Calculated properties

freestanding Hf$_{0.5}$Zr$_{0.5}$O$_{2}$ membrane with (100) faces and 6 cation layers, derived from the monoclinic P21/c polymorph, alternating Hf and Zr planes, 1×2 supercell, clean surfaces by r²SCAN+rVV10 (remark: not checked against measurements) → longitudinal surface stress along the 5.21 Å edge of the surface cell (negative if compressive) 0.76 N/m, in-plane surface stress normal to the 5.21 Å lattice vector (positive = tensile) -0.53 N/m, absolute in-plane shear surface stress parallel to the 5.21 Å cell edge 0.00 N/m